DFT results

Compound & Symmetry & Case & Method & Remark & Result \\
\hline
4H-SiC & - & substitutional As on the Si site complexed with a N interstitial defect ($\mathrm{As_{Si}}$–$\mathrm{N_{i}}$), lowest-energy structure taken separately for each charge & HSE06 & its two charges lie on unlike sites or axes; not checked against measurements & (+/0) donor level above the valence band 1.57 eV; pressure coefficient of ε(+1/0) − E$_V$ -8 meV/GPa; pressure coefficient of the depth of the (+1/0) charge transition level below the conduction band edge 10 meV/GPa \\
zircon (ZrSiO$_4$) & - & substitutional P on the O site ($\mathrm{P_{O}}$) & r2SCAN with HSE06 band edges & the host's gap may be too narrow; this method missed its lab check & (+/0) donor level above the valence band 3.33 eV; (+/0) donor level below the conduction band 3.12 eV; (0/-) acceptor level above the valence band 3.91 eV; (0/-) acceptor level below the conduction band 2.54 eV \\
orthorhombic Sb$_2$Se$_3$ & - & C interstitial defect ($\mathrm{C_{i}}$) & r2SCAN+rVV10 with HSE06 band edges & a lower state may be missing & (4+/2+) transition level above the valence band 0.39 eV; (4+/2+) transition level below the conduction band 1.02 eV; (2+/2-) transition level above the valence band 0.64 eV; (2+/2-) transition level below the conduction band 0.77 eV \\
PbZrO3 & Pbam & interstitial H & HSE06 & a lower state may be missing; the carriers may be the host's own; the host's gap is unsure & (+/-) transition level above the valence band 3.05 eV; (+/-) transition level below the conduction band 0.88 eV \\